Simulation summary

V₃GaO₆ (space group #146) by SOGGA => density of states N(E) averaged over approximately EF ± 0.2 eV 0.711 states/eV per atom, spin polarisation of the electronic states near the Fermi level 97.62 %, maximum local spin moment 1.872 μ_B
TiRh₂Zn (space group #225) by M11-L => density of states N(E) averaged over approximately EF ± 0.2 eV 0.121 states/eV per atom
HfTaIr₄Zn₂ (space group #123) by MS-B86bl => density of states N(E) averaged over approximately EF ± 0.2 eV 0.285 states/eV per atom
TiHfTaGe₆ (space group #3) by r2SCAN => density of states N(E) averaged over approximately EF ± 0.2 eV 0.286 states/eV per atom
TiTaWAg (space group #99), on the lattice of TiTaWRu by HSE06 => density of states N(E) averaged over approximately EF ± 0.2 eV 0.789 states/eV per atom, ⟨vF⟩ 4.056 10⁵ m/s
Ti2Rh (space group I4/mmm) by LDA => density of states N(E) averaged over approximately EF ± 0.2 eV 0.459 states/eV per atom, ⟨vF⟩ 4.322 10⁵ m/s
Zr₂W₂C₃ (space group #166) by HISS => density of states N(E) averaged over approximately EF ± 0.2 eV 0.226 states/eV per atom
MgYRh₄ (space group #216) by r2SCAN+rVV10 => density of states N(E) averaged over approximately EF ± 0.2 eV 0.736 states/eV per atom